Simulation summary

* MnTiAs in Pnma: r2SCAN size of the Mn NMR quadrupolar coupling CQ 17.1 MHz, highest NQR transition frequency for Mn 4.73 MHz, EFG Vzz (As) -2.58 ×10²¹ V/m², asymmetry parameter of the electric field gradient at As 0.41, size of the As NMR quadrupolar coupling CQ 19.4 MHz, highest NQR transition frequency for As 9.97 MHz
* NpNaKO₃ in P2₁/m: r2SCAN modulus of the Np atomic spin moment with SO coupling 2.31 μB, total spin moment (SOC included) 2.86 μB per formula unit
* AgSc₂YN in P4/mmm: r2SCAN mean Bader charge on yttrium atoms 1.61 e, mean Bader charge on scandium atoms 1.47 e, mean Bader charge on silver atoms -2.50 e, mean Bader charge on nitrogen atoms -2.07 e
* Ba2Sn3Ge2 in C2/m: r2SCAN reflectivity (450 nm) 51 %, reflectivity (550 nm) 48 %, reflectivity (633 nm) 49 %, reflectivity (650 nm) 48 %
* La5Ru2Pt2 in Cmce: r2SCAN reflectivity (450 nm) 53 %, reflectivity (550 nm) 60 %, reflectivity (633 nm) 61 %, reflectivity (650 nm) 61 %
* M-YTaO4 in C2/c: r2SCAN electron m* at 6° relative to the c axis 1.1 m_e, electron effective mass at 6° from the normal to the bc plane 1.8 m_e, electron effective mass along the b axis 2.2 m_e
* Bi₂TmCs₃S₆ in C2/m: r²SCAN+rVV10 Tm–S nearest-neighbor distance 2.73 angstrom, Bi–S nearest-neighbor distance 2.84 angstrom, Cs–S nearest-neighbor distance 3.43 angstrom
* Sc2GeTe in R-3m: r2SCAN worst-axis ρ0λ 65.0 ×10⁻¹⁶ Ω m²
* Pt₁₂Ni₆Mn in R3̄: r2SCAN magnetization M 0.71 μB per atom
* SnSmF₇ in P2₁/c: r2SCAN EFG Vzz (Sn) -1.28 ×10²¹ V/m², asymmetry parameter of the electric field gradient at Sn 0.32
* RuMoNb₃ in Cmcm: r2SCAN formation energy from the elements -0.25 eV per atom
* PbInPuCl6 in P-31c: r²SCAN+U formation energy from the elements -1.73 eV per atom